First-principles data

silicon (Si), Te_Si center, charge +1, spin 1/2, about Td symmetry, nucleus: Si with 4 Si at 2.35 to 2.36 Å, 3.87 Å from the atom with the most spin, mean of 12 alike; r²SCAN on HSE06 geometries (remark: probably depends on the cell's size; sensitive to the k-mesh); net spin on the atom (in its Voronoi cell): 0.009 electrons
low-density amorphous structure of InGaZnO₄ at 4.75 grams per cubic centimetre, O atom (bonded to 3 In and 1 Zn at 1.93 to 2.33 Å), defect-free, quenched sample 5; r²SCAN with semicore states (remark: such values missed their lab check; a learned potential made the glass); quadrupole coupling C_Q of ¹⁷O: 1.27 MHz
COH* dissociation into OH* and C* on Ir(111); rev-vdW-DF2; C-O distance in the transition state (breaking bond): 2.12 Å; magnitude of the transition state's imaginary frequency (rigid slab): 169 cm-1; net Bader charge on the adsorbate in the transition state: -0.67 e; zero-point correction to the forward barrier: -0.04 eV
nickel monoaluminide (NiAl) (Pm3̄m, No. 221), vacancy-mediated migration of Mn, on Ni's site, paired with a vacancy of Ni; r²SCAN (remark: not checked against measurements; an upper bound; activation energies built on it missed their lab check); migration barrier (in all three dimensions): 2.87 eV; top of the highest hop in which the guest moves (above the lowest guest-vacancy pair): 1.95 eV